| formula | space group | case | method | CBM depth below vacuum [eV] |
|---|---|---|---|---|
| C28H28Cu2I2N6S2 | P-1 | (0 0 1) face, top layer 2 H (out of CH2), then a half-occupied layer of H, N, C, C, C, S (out of HS) and CH, from the bulk band edges | HSE06 hybrid DFT | 2.50 |
| zincospiroffite (Zn2Te3O8) | - | (1 1 1) face, top layer Te, then ZnO3, from the bulk band edges | HSE06 hybrid DFT | 2.28 |
| AgCoPtO4 | Imma | (101) surface, ending in half a plane of Co over Ag, from the bulk band edges | r2SCAN+U | 3.31 |
| ThCrS3 | Pnma | (0 0 1) face, top layer Th, then 2 S, from the bulk band edges | HSE06 hybrid DFT | 2.63 |